DFT results

[MVS] Al3 Co1 Mn2 (P4/mmm, tetragonal) (remark: doubtful): net magnetic moment μ = 0.92 μ_B/atom
[HSE06] Mg1 S6 Sr5 (C2/m, monoclinic), uniaxial strain ∥ [010]: +1.2%: lattice parameter a = 7.224 Å, cell parameter along the b axis = 12.71 Å, unit-cell parameter c = 7.214 Å, density ρ = 3.486 g/cc, average nearest-neighbour interatomic distance = 2.867 Å, smallest first-neighbour distance of magnesium = 2.769 Å